Calculated properties

formula, symmetry, method, result, experiment
NiAlIn, F-43m, r²SCAN, density 6.434 g/cm3; average nearest-neighbour interatomic distance 2.561 Å; average distance from In to its 4 nearest neighbors 2.561 Å; average distance from Al to its 4 nearest neighbors 2.561 Å, -
TiNb2RuN4, Pmm2, r²SCAN, density 7.484 g/cm3; average nearest-neighbour interatomic distance 2.101 Å; lattice parameter a 2.889 Å; lattice constant b 5.472 Å; c lattice constant 5.484 Å; mean bond length between the Ru site and its 6 nearest neighbours 2.269 Å, -
Mo4ZnSiC2, "P-6m2, no. 187", r²SCAN, density 8.007 g/cm3; average nearest-neighbour interatomic distance 2.254 Å; lattice parameter a 3.071 Å; c lattice constant 12.73 Å; mean bond length between the Si site and its 12 nearest neighbours 2.823 Å, -
Bi2S3, "C2/c, no. 15", rVV10, density 5.986 g/cm3; average nearest-neighbour interatomic distance 2.823 Å; lattice parameter a 12.54 Å; lattice constant b 7.181 Å; c lattice constant 7.579 Å; β (conventional cell) 123.3 °, "Bi2S3 (bismuthinite, Pnma): density = 6.78 g/cm³ (natural mineral)"
Ba3SrSi2S8, "C2, no. 5", r²SCAN, density 3.468 g/cm3; average nearest-neighbour interatomic distance 2.380 Å; lattice parameter a 10.48 Å; lattice constant b 7.484 Å; c lattice constant 9.918 Å; β (conventional cell) 91.21 °, -
Sr2YBiO6, "C2/m, no. 12", r²SCAN, density 6.335 g/cm3; average nearest-neighbour interatomic distance 2.192 Å; lattice parameter a 10.24 Å; lattice constant b 5.957 Å; c lattice constant 5.975 Å; β (conventional cell) 125.0 °, -
SrCaPt3Zn, "R3m, no. 160", r²SCAN, density 11.27 g/cm3; average nearest-neighbour interatomic distance 2.786 Å; average distance from Ca to its 16 nearest neighbors 3.237 Å; average distance from Sr to its 16 nearest neighbors 3.239 Å, -
Ta4C3O, "Pm-3m, no. 221", r²SCAN, density 14.52 g/cm3; average nearest-neighbour interatomic distance 2.230 Å; lattice parameter a 4.460 Å; average distance from C to its 6 nearest neighbors 2.230 Å; average distance from O to its 6 nearest neighbors 2.230 Å, -
CdCo3Al2, "P4/mmm, no. 123", r²SCAN, density 7.707 g/cm3; average nearest-neighbour interatomic distance 2.470 Å; lattice parameter a 2.863 Å; c lattice constant 9.021 Å; mean bond length between the Cd site and its 14 nearest neighbours 2.799 Å, -
ordered In0.25Al0.75Sb, "Pmm2, no. 25", HSE06, density 4.625 g/cm3; average nearest-neighbour interatomic distance 2.687 Å; lattice parameter a 4.427 Å; lattice constant b 8.857 Å; c lattice constant 6.253 Å; mean bond length between the Sb site and its 4 nearest neighbours 2.711 Å, -
TiV2MoS6, "R3, no. 146", r²SCAN, density 4.436 g/cm3; average nearest-neighbour interatomic distance 2.367 Å; lattice parameter a 5.796 Å; c lattice constant 16.91 Å; mean bond length between the S site and its 4 nearest neighbours 2.398 Å, -
ScZr4NbSi4, "P4/m, no. 83", r²SCAN, density 5.592 g/cm3; average nearest-neighbour interatomic distance 2.623 Å; lattice parameter a 6.973 Å; c lattice constant 3.757 Å; mean bond length between the Nb site and its 4 nearest neighbours 2.758 Å, -